DFT results

hydroxylated monoclinic HfO2(001), with 7.6 bridging OH per nm², after adding 7.6 HF per nm², one impact of a neutral 25 eV Ar atom, incident along the normal, on a line that passes 1.80 Å from H 0.1 Å above the top and 0.96 Å from F 0.9 Å below the top, slab at 0 K, depths below the host's highest atom, negative above it | r2SCAN molecular dynamics (remark: the total energy wasn't well conserved; one trajectory, not a mean) | total kinetic energy of the slab atoms after 39.6 fs: 7.81 eV | total kinetic energy of the slab atoms after 59.1 fs: 8.47 eV | total kinetic energy of the slab atoms after 130.5 fs: 8.99 eV | total kinetic energy of the slab atoms after 189.2 fs: 8.73 eV | total kinetic energy of the slab atoms after 214.9 fs: 8.31 eV | total kinetic energy of the slab atoms after 263.4 fs: 7.62 eV
rearranged form of amorphous Si3N4 with NH2 and NH, one impact of a neutral 25 eV H atom, incident along the normal, aimed at a point 0.1 Å from the highest Si atom, on a line that passes 0.60 Å from H 0.7 Å above the top and 0.66 Å from N at the top, slab at 0 K, depths below the host's highest atom, negative above it | r2SCAN molecular dynamics (remark: one trajectory, not a mean; a learned potential made the glass) | total kinetic energy of the slab atoms after 5.9 fs: 1.83 eV | total kinetic energy of the slab atoms after 7 fs: 1.41 eV | total kinetic energy of the slab atoms after 11.2 fs: 1.97 eV | total kinetic energy of the slab atoms after 15.5 fs: 2.21 eV | total kinetic energy of the slab atoms after 15.7 fs: 2.62 eV | total kinetic energy of the slab atoms after 18.1 fs: 3.46 eV
CH3/Si(111) at full coverage, one CH3 per surface Si atom, one impact of a neutral 50 eV Ar atom, incident along the normal, on a line that passes 1.03 Å from H 2.3 Å above the top and 1.30 Å from H 2.3 Å above the top, slab at 0 K, depths below the host's highest atom, negative above it | r2SCAN molecular dynamics (remark: one trajectory, not a mean) | total kinetic energy of the slab atoms after 27.5 fs: 8.96 eV | total kinetic energy of the slab atoms after 32.2 fs: 8.35 eV | total kinetic energy of the slab atoms after 54.1 fs: 6.70 eV | total kinetic energy of the slab atoms after 62.1 fs: 10.76 eV | total kinetic energy of the slab atoms after 88.6 fs: 26.32 eV | total kinetic energy of the slab atoms after 187.4 fs: 15.26 eV